Simulation summary

Q: What does r²SCAN+D3(BJ)-ATM give for Sb_As in chalcopyrite CdGeAs2 (site fraction 1/16)?
A: The ΔE_sub is 0.46 eV.

Task: estimate the GGA-PBEsol result for Cr_Al in Ti4AlN3 (space group #194) (Cr doping level: 25%) (remark: doubtful: the moment doesn't fit the electron count, so bands are partly filled on this k-mesh).
Answer: total spin moment per cell 2.788 μ_B and largest on-site spin moment 2.492 μ_B

Task: estimate the r²SCAN result for Sb_V in SrVO3 (space group #11) (site fraction 1/6).
Answer: computed maximum gap around the Fermi energy 1.338 eV and computed ε(lowest unoccupied) − ε(highest occupied) 0.343 eV

Task: estimate the r²SCAN result for ordered PdPtNi2Si0.5Ge1.5 (space group #6).
Answer: formation enthalpy -0.49 eV per atom

Q: What does GGA-PBEsol give for the (100) K2NaNbSe4 surface (space group #121) (8.0 Å thick) (remark: doubtful: the cells may differ in a second way, such as a distortion that only some of them made, so their differences needn't come from the stated change)?
A: The electron affinity (EA) is 3.99 eV.

Task: estimate the r²SCAN+SOC result for Li_Re⁰ in LiNbO3-type LiReO3 (supercell size: 40 atoms, reference: pure elements) (remark: doubtful: it includes the strain energy of another functional's geometry).
Answer: defect formation energy -2.16 eV

Q: What does GGA-PBEsol give for Zr substituting for Hf (site 1 of 4) in TiHf4NbC6 (space group P3m1) (1 in 16)?
A: The DOS within ~0.4 eV of EF is 0.210 states/eV per atom.

Task: estimate the r²SCAN result for vanadium incorporated on the Si sublattice in zircon-type ZrSiO4 (site fraction 1/8).
Answer: ΔE_sub 2.25 eV

Q: What does rev-vdW-DF2 give for the (001) pyrite-type GeN2 surface (11.7 Å thick)?
A: The computed energy band gap is 0.98 eV.

Task: estimate the HSE result for Pt4NiPd3Au4Ga4 (space group #107).
Answer: volume 15.1 Å³ per atom

Task: estimate the vdW-DF-cx result for Ti4Ir7Si6 (space group Im-3m).
Answer: DOS within ~0.4 eV of EF 0.705 states/eV per atom

Task: estimate the r²SCAN result for V_Ir⁰ in LiIrF6 (space group #148) (32 atoms/cell).
Answer: DOS within ~0.4 eV of EF 0.439 states/eV per atom, electron spin polarization in an energy window around EF -3.28 %, total spin moment per cell 2.719 μ_B and largest on-site spin moment 1.140 μ_B